Crystal; Space group; Case; Functional; Remark; Result
hexagonal Cu3In; P63/mmc; (0001)-oriented surface, 4.3-Å-thick slab; r²SCAN; -; DOS near E_F (about ±0.2 eV) 0.418 states/eV per atom
Cr2GaC MAX phase; P63/mmc; point defect As_{Ga}, 1 in every 8 substituted; PBEsol; -; "DOS near E_F (about ±0.4 eV) 0.910 states/eV per atom; total magnetization of the cell 0.031 μ_B; maximum site-projected spin moment 0.432 μ_B"
tetragonal NbMo11Al4; I-42m; neutral point defect Nb_{Mo} (site 3 of 3), pure-element reservoirs, 32-atom supercell; vdW-DF3-opt1; doubtful: it includes the strain energy of another functional's geometry; formation enthalpy -0.11 eV
BaNi2Sn2O7; I4/mmm; neutral Sn vacancy, 24-atom cell; HISS; not the ground state; "total magnetization of the cell 4 μ_B; maximum site-projected spin moment 1.070 μ_B"
rhombohedral Ba2SrLa4O9; R3; -; EV93; -; calculated band gap 3.62 eV
Pt5Ag6; -; (100)-oriented slab, roughly 9 Å in thickness, a {211} face of the cubic parent, outermost platinum substituted with nickel; PBEsol; -; E_vac − E_F 4.75 eV
orthorhombic RbAu2AsS4; I222; (0 1 0)-oriented surface, 11.8-Å-thick slab; r²SCAN; -; ionization potential (IP) 5.79 eV
Na2AgCl3; I4/mmm; (110) surface, 11.1 Å film; AM05; -; EA 2.68 eV
monoclinic Y3ScGa2Se6; Cm; -; MACE-MPA-0 (machine-learned potential); -; incompressibility 54 GPa
orthorhombic VCr2Fe6; Immm; -; r²SCAN; doubtful; "calculated density 7.486 g/cm3; mean nearest-neighbour distance 2.493 Å; cell length a 2.918 Å; b lattice parameter 8.488 Å; c lattice constant 8.777 Å; mean nearest-neighbour (NN) distance of chromium for a coordination number of 8 2.513 Å"
cubic YScIrZn; F-43m; (1 1 0)-oriented surface, 4.7-Å-thick slab; HSE06; -; DOS near E_F (about ±0.2 eV) 0.802 states/eV per atom
hexagonal Y2FeCo3; P63/mmc; (10-10)-oriented surface, 8.8-Å-thick slab; HISS; doubtful: it includes the strain energy of another functional's geometry; surface energy 0.76 J/m^2
triclinic ordered Cs0.5K0.25Rb0.25InO; P1; -; PBEsol; -; atomic volume 25.4 Å3/atom
orthorhombic ScGe2; Cmcm; (0 0 1)-oriented surface, 3.8-Å-thick slab; r2SCAN+SOC; doubtful: it includes the strain energy of another functional's geometry; surface energy 0.93 J/m^2
triclinic NiAu5In4; P-1; point defect Ga_{In} (next to 4 Au and 2 Ni), 1 in every 12 substituted; PBEsol; -; DOS near E_F (about ±0.4 eV) 0.391 states/eV per atom
monoclinic Co2Ag2Cu3; C2/m; (1 0 0)-oriented surface, 8.5-Å-thick slab; PBEsol; -; surface energy 2.22 J/m^2
triclinic Hf4ZrSc3Al12; P1; -; r²SCAN; -; "DOS near E_F (about ±0.4 eV) 0.600 states/eV per atom; ΔH_mix relative to HfZrAl3 (C2) and HfScAl3 (C2) 5.334 meV/atom"
orthorhombic Y2AgSe; Cmcm; (1 1 0)-oriented surface, 11.7-Å-thick slab; HSEsol; -; E_vac − E_F 2.88 eV
Sn2TiO4; P42/mbc; As substituting for O (next to 1 Sn and 2 Ti), 1 in 16; optB88-vdW; doubtful; "total magnetization of the cell 0.473 μ_B; maximum site-projected spin moment 0.090 μ_B"
monoclinic ScBiSb2Se6; Cm; isolated sheet, 1-layer; SG4; doubtful; ionization potential (IP) 5.18 eV
orthorhombic MgScPt; Pnma; -; r2SCAN+SOC; -; DOS near E_F (about ±0.4 eV) 0.566 states/eV per atom
orthorhombic Sc5Ge2Te2; Cmce; point defect Sn_{Ge}, 1 in every 8 substituted; r2SCAN+SOC; doubtful: it includes the strain energy of another functional's geometry; substitution energy E_sub 0.68 eV
Cd2Zn3S2Se3; Cm; -; PET-OMat-S (machine-learned potential); -; atomic volume 24.6 Å3/atom
tetragonal CoCu5Al; I4mm; (1 0 0)-oriented surface, 3.9-Å-thick slab; r²SCAN; -; "DOS near E_F (about ±0.2 eV) 0.458 states/eV per atom; spin polarization near E_F -27.58 %; maximum site-projected spin moment 2.074 μ_B"